Q: What does DFT (r2SCAN) give for RhLiRb2F6 in Fm-3m?
A: The Eg (r2SCAN, no SOC) is 2.51 eV.

Task: estimate the DFT (r2SCAN) result for Zr4LaN6 in Cmcm.
Answer: mean Bader basin volume V_Bader of La 17.7 Å³, mean Bader basin volume V_Bader of Zr 11.1 Å³ and mean Bader basin volume V_Bader of N 13.9 Å³

Task: estimate the r²SCAN+U shifted to the HSE06 gap result for VMnCuO4 in Cmcm.
Answer: calculated absorption threshold measured from the band-gap energy 0.10 eV, photon energy at which the direct absorption coefficient reaches 10 μm⁻¹ 2.65 eV, optical absorption coefficient for vertical transitions at a wavelength of 589 nm 0.00 per μm and ideal solar conversion efficiency of a 0.5 micron thick PV cell without phonon-assisted absorption 11.5 %

Task: estimate the r²SCAN+rVV10 shifted to the HSE06 gap result for C4H5NO2S2 in P212121.
Answer: index of refraction along a at a wavelength of 589 nm 1.90, refractive index n along [010] at λ = 589 nm 1.97 and nc(589 nm) 1.89

Task: estimate the DFT (r2SCAN) result for TiTa2B6 in P6/mmm.
Answer: g(EF) 0.23 per eV per atom

Q: What does DFT (r2SCAN) give for CuPd2Rh in P4/mmm?
A: The electric field gradient (EFG) Vzz at copper nuclei is -0.07 ×10²¹ V/m², the Cu-site field-gradient asymmetry parameter is 0.00, the Cu quadrupolar coupling constant CQ (absolute value) is 0.346 MHz and the highest nuclear quadrupole resonance frequency of copper is 0.173 MHz.

Q: What does DFT (r2SCAN) give for Pt3Pd4Ni2 in C2/m?
A: The net spin moment is 0.48 μ_B/atom.

Q: What does DFT (r2SCAN) give for Ti6ZnBi in P-6m2?
A: The smallest titanium–titanium separation d_min is 2.83 angstrom, the NN Ti–Bi separation is 2.92 angstrom and the NN Ti–Zn separation is 2.92 angstrom.

Task: estimate the r²SCAN+rVV10 result for AgGaI4O12 in P-1.
Answer: single-crystal elastic constant C24 -1.0 GPa, single-crystal elastic constant C25 -3.4 GPa, single-crystal elastic constant C26 10.2 GPa, single-crystal elastic constant C34 -2.1 GPa, single-crystal elastic constant C35 -0.6 GPa and single-crystal elastic constant C36 3.9 GPa

Task: estimate the DFT (r2SCAN) result for InZnPtRh in Pmmm.
Answer: modulus of rigidity 68.3 GPa, elastic modulus (E) 182 GPa, negative ratio of transverse to axial strain 0.33, ρ_calc 12.9 g/cm3, bulk modulus 180 GPa and universal anisotropy index A^U 0.90

Task: estimate the DFT (r2SCAN) result for Zn2PN3 in Cmc21.
Answer: mean Bader basin volume V_Bader of Zn 10.1 Å³, mean Bader basin volume V_Bader of P 3.6 Å³ and mean Bader basin volume V_Bader of N 13.0 Å³

Task: estimate the DFT (r2SCAN) result for HfHo3Na3S8 in R-3m.
Answer: electron occupation of the 5d subshell per holmium atom 1.8, electron occupation of the 5d subshell per hafnium atom 2.5, electron occupation of the 3p subshell per sulfur atom 4.8 and occupied S 3p band center relative to the valence band maximum -1.72 eV

Task: estimate the DFT (r2SCAN) result for Zr6As2O in C2/m.
Answer: mean Bader charge on zirconium atoms 0.88 e, mean Bader charge on arsenic atoms -1.88 e and mean Bader charge on oxygen atoms -1.48 e

Task: estimate the DFT (r2SCAN) result for AlPt2Sr2 in C2/c.
Answer: mean Bader basin volume V_Bader of Sr 19.4 Å³, mean Bader basin volume V_Bader of Pt 32.6 Å³ and mean Bader basin volume V_Bader of Al 14.8 Å³

Q: What does r²SCAN+rVV10 give for C9H6N2OS2 in P-1?
A: The mean Bader charge on carbon atoms is 0.27 e, the mean Bader charge on hydrogen atoms is 0.16 e, the mean Bader charge on oxygen atoms is -1.21 e, the mean Bader charge on nitrogen atoms is -1.30 e and the mean Bader charge on sulfur atoms is 0.23 e.

Task: estimate the r²SCAN+rVV10 result for La2CaN in R3m.
Answer: unscreened Drude plasma frequency ħω_p 1.44 eV, minimum unscreened ħω_p over polarizations 1.32 eV, first (lowest) plasmon energy 7.45 eV, quasi-static Q_LSPR (−ε1/ε2) at 633 nm 0.44, solar absorptivity of the opaque material 49 % and luminous transmittance T_lum for a 10 nm thin film 53 %